First-principles data

crystal	symmetry	theory	calculated minimum vertical gap between the valence and conduction bands [eV]
Zr3Mo4Se14	P312	HSE06	0.92
BaB3C2N	C2	HSE06	0.96